DFT results

Crystal; Space group; Case; Theory; Remark; Result
amorphous 4:2:3 indium-gallium-zinc oxide; -; "O atom (bonded to 2 In and 2 Zn; 3.36 Å from the defect) at interstitial H (charge -1; as H on metal; nearest metals Zn at 1.7 Å, In at 2.0 Å, Zn at 2.4 Å, Ga at 3.2 Å and In at 3.2 Å)"; DFT-r2SCAN; "not checked against measurements; a learned potential made the glass; usually not the lowest form at this charge; without the cell's charged background, about 0.2 eV higher per unit of positive charge; with the core hole its sign may differ"; "O 1s binding energy shift in the initial-state approximation, relative to the O mean in the pristine film 0.26 eV; ΔEB(O 1s, initial state) with respect to the same site in the defect-free cell 0.00 eV"
non-crystalline Ga-Zn oxide of metal composition Ga:Zn = 1:2; -; "O atom (neighbours Ga at 1.87 Å (which has 4 O), Ga at 1.89 Å (4 O), Ga at 2.00 Å (4 O); 2.35 Å from the defect) at an O vacancy (charge +1; the missing O was bonded to 1 Ga and 2 Zn; nearest metals Ga at 1.7 Å, Zn at 1.9 Å, Zn at 2.3 Å, Ga at 3.0 Å and Ga at 3.5 Å)"; HSE06 on r²SCAN geometries; "not checked against measurements; a learned potential made the glass; this form is never the stable one in HSE06"; "Fermi contact coupling A_iso of ¹⁷O -84.0 MHz; principal value of A(¹⁷O) with the smallest magnitude -68.0 MHz; intermediate-magnitude principal value of the ¹⁷O hyperfine tensor -68.0 MHz; principal ¹⁷O HFCC (largest in magnitude) -115 MHz"
amorphous InGaZnO₄ (a-InGaZnO₄); -; "Ga atom (with a share of the trapped electrons; neighbours O at 1.90, 1.93 and 1.94 Å; nearest metal Zn at 2.49 Å; 3.8 Å from the defect) at an O vacancy (charge 0; the missing O was bonded to 2 Ga and 1 Zn; nearest metals Ga at 2.3 Å, Zn at 2.7 Å, Ga at 3.1 Å, Ga at 3.2 Å and Zn at 3.5 Å)"; DFT-r2SCAN; "such values missed their lab check; a learned potential made the glass; includes a lasting rearrangement of the glass"; "⁷¹Ga NMR quadrupolar coupling parameter C_Q -24.3 MHz; electric-field-gradient (EFG) asymmetry η 0.23"
gas-phase reaction Ti(NMe2)3(OiPr) → Ti(NMe2)3(OH) + propene; -; -; ωB97M(2)//PBE0-D3(BJ); not checked against measurements; ΔrH(298 K) 75.8 kJ mol⁻¹
isolated neutral As–Zr atom pair; -; lowest-energy state found, separate α and β spatial orbitals; scalar-relativistic r²SCAN; -; "⟨S**2⟩ at r = 1.3 Å 3.76; ⟨S**2⟩ at r = 1.4 Å 3.76; ⟨S**2⟩ at r = 1.5 Å 3.76; ⟨S**2⟩ at r = 1.6 Å 3.76; ⟨S**2⟩ at r = 1.8 Å 0.77; ⟨S**2⟩ at r = 2 Å 0.76"
B_Ni defect 0.7 Å beneath the Si-terminated (111) surface of NiSi₂; -; -; rev-vdW-DF2; -; "vertical position of B above the clean surface's outermost atoms -0.94 Å; distance of B from the ideal lattice position 0.22 Å; shortest B–Si distance 2.11 Å; net charge on boron (Bader partitioning) -1.14 e; largest host-lattice atomic displacement u_max 0.08 Å"
amorphous In-Zn oxide (In:Zn = 1:3); -; "In atom (bonded to 5 O; to 6 O without the defect; 2.56 Å from the defect) at an O vacancy (charge +2; the missing O was bonded to 1 In and 3 Zn; nearest metals Zn at 2.0 Å, Zn at 2.3 Å, In at 2.6 Å, Zn at 2.7 Å and Zn at 3.3 Å)"; DFT-r2SCAN; "not checked against measurements; a learned potential made the glass; without the cell's charged background, about 0.2 eV higher per unit of positive charge; with the core hole its sign may differ"; "In 1s binding energy shift in the initial-state approximation, relative to the In mean in the pristine film 0.36 eV; ΔEB(In 1s, initial state) with respect to the same site in the defect-free cell 0.02 eV"
1T-HfS₂ (monolayer, free-standing), defect: Cu adatom; -; -; DFT-HSE06; -; "stable charge state at midgap Fermi level 1 e; highest stable charge state 1 e; smallest stable q (signed) 0.00 e"
Si nitride Si-N scission by H₃PO₄ (SiF₃-NH₂ cluster, aqueous phase); -; explicit solvation by 3 further H2O, 1 mol dm⁻³ etchant, by an associative mechanism; LC-ωPBE-D3(BJ)/SMD//B3LYP-D4; "this method missed its lab check; in ωB97M-V/SMD it lies below a neighboring minimum, so is no barrier from that side"; ΔG‡(TS2, H transfer) measured from the separated reactants at 25 °C 10.9 kJ mol⁻¹
diffusion of the Co vacancy along the coincidence interface of B20 CoSi(001) with N-terminated TiN(111); -; periodic interface cell with 6:15 surface cells, 0° between the lattices, TiN strain 1.5% × -2.4%; DFT-PBEsol; "the same calculation in r2SCAN missed its lab check; an idealized interface; not relaxed in its magnetic state; the interface was relaxed in a higher electronic state"; "ΔEm ([100]) 2.03 eV; ΔEm ([010]) 2.17 eV"
flat, uncovered (001) face of NiSi in the MnP structure, ending in a layer of Si atoms; -; cut leaving the top layer 0.59 Å over a (Ni) layer, lateral cell area 103 Å²; DFT-r2SCAN; "not checked against measurements; the bare face reconstructs in this cell"; "k∥-conserving fraction of electron reflection 0.86; fraction of electrons undergoing interband reflection 0.23"
a 4-atom Ir cluster on α-cristobalite SiO2(101) with 4.9 Cl per nm²; -; lowest form found, unreacted with the surface; r²SCAN+rVV10; "this method missed its lab check; a much lower form may have been missed; rests on an intact structure that is metastable against reacting with the surface; the heaped form may be barely stable, or a saddle"; "−E_form per atom of the adsorbed cluster, relative to isolated adatoms (positive = stable) 2.13 eV; energy cost of splitting off one atom as an isolated adatom 3.42 eV; energy per atom relative to the bulk metal 3.85 eV; average binding energy per atom of the supported cluster, free-atom reference (positive = bound) 3.73 eV; splitting energy into 2-atom + 2-atom adsorbed clusters 4.00 eV"
RhAl; No. 221; substitutional N (N_Al) in the off-centre configuration; r²SCAN + defect scattering theory; not checked against measurements; dilute-limit defect resistivity per at.% 37.7 μΩ cm per at.%
Al₃Sc; No. 221; shear displacement of 1/6[112̄] across the (111) slip plane, cut at d = 2.43 Å, normal strain ε⊥ = +3% (tension positive), with the work term of the constant normal stress included; LDA on r²SCAN geometries; not checked against measurements; "γus (normal relaxation only) 493 mJ/m²; generalized stacking fault energy (GSFE) at the end of the slip path, relaxed only normal to the fault plane 446 mJ/m²"
amorphous 2:2:1 indium-gallium-zinc oxide; -; "O atom (neighbours Ga at 1.95 Å (which has 6 O), In at 2.12 Å (5 O), Zn at 2.18 Å (5 O), In at 2.27 Å (5 O); 2.4 Å from the defect) at interstitial H (charge -1; as H on metal; nearest metals Zn at 1.8 Å, In at 1.8 Å, Ga at 2.5 Å, Ga at 3.1 Å and In at 3.2 Å)"; LAK on r²SCAN geometries; "such values missed their lab check; a learned potential made the glass; usually not the lowest form at this charge"; "¹⁷O QCC (C_Q) -2.71 MHz; electric-field-gradient (EFG) asymmetry η 0.65"
one Re atom on free-standing graphene with a six-atom hole (one ring); -; where it lands, in a periodic sheet of 66 atoms; r²SCAN+rVV10; -; adatom-side work function 4.97 eV
otherwise hydrogen-covered germanium (110) face; -; band of the rock of PH2 bonded to Ge (one mode per cell) at the reacting site after the step PH3(g) → PH2* + H* (at two bonded surface atoms (bare Ge and bare Ge)), lateral cell size 1.4 nm²; r²SCAN+rVV10; "not checked against measurements; this method's intensities are noisy on Si and Ge, and weak ones by twofold or more; the product may have lower forms"; absolute IR intensity A per cell (E-field perpendicular to the surface) 0.0 km/mol
gas-phase reaction Fe(nacnac)2 → Fe(nacnac) + nacnac; -; nacnac: N,N'-dimethyl-2,4-pentanediiminato; r²SCAN-D4//PBE0-D3(BJ); "not checked against measurements; a ground state's spin is unsure"; bond dissociation enthalpy at 298 K 442.9 kJ mol⁻¹
rock salt Al0.67Sc0.33N with Ga on 50% of the cation sites; -; stress-free, one quasi-random Ga24Sc16Al8N48 cell; r²SCAN+rVV10; this method missed its lab check; energy referenced to the wurtzite polymorph 300.2 meV per formula unit
isolated neutral K–Ru atom pair; -; lowest-lying state found, central collision (b = 0), energy in the centre-of-mass frame; scalar-relativistic r²SCAN; not checked against measurements; "turning-point distance for a collision energy of 1 eV 1.957 Å; turning-point distance for a collision energy of 3 eV 1.752 Å; turning-point distance for a collision energy of 10 eV 1.532 Å; turning-point distance for a collision energy of 30 eV 1.301 Å; turning-point distance for a collision energy of 100 eV 1.027 Å; turning-point distance for a collision energy of 300 eV 0.803 Å"
Al(CH₃)ClI/γ-TiAl(110) (Al-terminated); -; -; rev-vdW-DF2; some starts fell apart, so it may be short-lived; "Al–Cl bond length in the adsorbate 2.42 Å; Al–I bond length in the adsorbate 2.91 Å"
Sb in place of one Cu atom 1.8 Å below the Cu(100) surface; -; -; rev-vdW-DF2; metastable, as a structure with a displaced host atom lies lower; "vertical position of Sb above the clean surface's outermost atoms -1.62 Å; distance of Sb from the ideal lattice position 0.13 Å; shortest Sb–Cu distance 2.62 Å; net charge on antimony (Bader partitioning) 0.20 e; largest host-lattice atomic displacement u_max 0.24 Å"
otherwise H-passivated Si(001)-2×1 surface; -; reaction AsH2C(CH3)3(g) → AsHC(CH3)3* + H* (dissociative adsorption) at the two atoms of one dimer (bare Ge and bare Ge), 2.36 nm² slab cell; transition-state theory on HSE06-D3(BJ)//r²SCAN+rVV10; r2SCAN+rVV10 missed its lab check on barriers; "base-10 logarithm of the rate constant (s⁻¹) at 400 °C, with the adsorbed state as the initial state 7.9; base-10 logarithm of the rate constant (s⁻¹) at 600 °C, with the adsorbed state as the initial state 9.0; base-10 logarithm of the rate constant (s⁻¹) at 800 °C, with the adsorbed state as the initial state 9.7; base-10 logarithm of the rate constant (s⁻¹) at 1000 °C, with the adsorbed state as the initial state 10.2"
gaseous In(OEt); -; name: ethoxoindium; ωB97M-V//ωB97X-D3(BJ); -; "proportion of In 5p character in the extra electron's orbital in the optimised anion structure 97 %; RMS radius of the excess-electron orbital in the relaxed anion 3.0 Å"